Calculated properties

Within r2SCAN+rVV10, a shorted capacitor of polar (Pca21) Hf0.5Zr0.5O2 (001) on Ti-ended TiN(111) and under Mo(110) (8 cation planes thick, ordered alloy, rock-salt TiN and bcc Mo strained to fit the film, abrupt single-domain model, polarization counted from cubic fluorite, polarized away from the top interface, at the interface that the polarization points toward) (remark: not checked against measurements; the film became distorted at an interface; the film reconstructed here) is found to have a Zr(film)–Ti(electrode) contacts per unit interface area of 13.9 per nm², a closest Zr(film)···Ti(electrode) contact of 2.89 Å and a ⟨d⟩ of Zr(film)–Ti(electrode) contacts of 3.38 Å. (001)-oriented polar orthorhombic Hf0.5Zr0.5O2 (space group Pca2_1) between short-circuited titanium-terminated TiN(111) electrodes (8 cation planes thick, ordered alloy, rock-salt TiN strained to fit the film, single domain, polarization counted from cubic fluorite, with Ga in place of all the outermost cations and 1/2 O removed for each outermost cation at its top interface, polarized away from the top interface, at the interface that the polarization points toward) was studied in r2SCAN+rVV10 (remark: not checked against measurements; an interface reacted; the film became distorted at an interface; the film reconstructed here), where its Zr(film)–Ti(electrode) contacts per unit interface area equals 13.9 per nm², its closest Zr(film)···Ti(electrode) contact equals 2.90 Å and its ⟨d⟩ of Zr(film)–Ti(electrode) contacts equals 3.39 Å.